Simulation summary

Within GGA-PBEsol, the rock salt tin monophosphide(210) surface (Fm3̄m) is found to have a surface energy of 0.69 J/m^2.
CrTiSbO₆ (P2/c) was studied in a learned potential, harmonic, on a structure that the potential relaxed and DFT didn't, where its lowest zone-center optical phonon frequency (MLIP, imaginary shown as negative) equals 105 cm⁻¹, its ML-potential frequency of the top Gamma-point phonon excluding the LO shift equals 801 cm⁻¹, its lowest vibrational wavenumber among modes that double the unit cell (machine-learned force field, negative when imaginary) equals 82 cm⁻¹, its most negative phonon frequency (MLIP, 0 if no imaginary modes) equals 0 cm⁻¹, its maximum phonon frequency (machine-learning potential) equals 836 cm⁻¹ and its average phonon frequency from a machine-learning interatomic potential equals 427 cm⁻¹.
Within r2SCAN+rVV10, Na₄Ca₂H (P3̄m1) is found to have a spontaneous magnetization of 0.00 T.
Within r²SCAN, HfTi₃NbN₅ (Cm) is found to have a crystal density of 7.87 g/cm^3, a cohesive energy of the solid of 6.85 eV per atom and a D(EF) of 0.303 per eV per atom.